Compound, Case, Functional, Remark, Initial-state O 1s binding-energy shift (relative to its element's mean in the defect-free film) [eV], Initial-state O 1s binding-energy shift (relative to the same atom without the defect) [eV]
amorphous InGaZnO4, "O atom (bonded to 2 In and 1 Ga; 1.52 Å from the defect) at interstitial H (charge +1; as a hydroxyl; nearest metals Ga at 2.5 Å, In at 2.6 Å, In at 2.7 Å, In at 2.9 Å and Ga at 2.9 Å)", r2SCAN, "not checked against measurements; a learned potential made the glass; includes a lasting rearrangement of the glass; without the cell's charged background, about 0.2 eV higher per unit of positive charge; with the core hole its sign may differ", -0.16, 0.48